Within HSE06, V_O in Ru(0001)/a-HfO2/Ru(0001) (interface #1, 3.3 Å from the electrode's outermost atomic layer, in amorphous HfO2, CN = 3 (Hf), 10.5×10¹³/cm²) (remark: one site in one model; run without spin; only its sign was checked against measurements) is found to have a change in the barrier to electrons at the gate electrode (positive when the effective work function goes up) of -0.44 eV.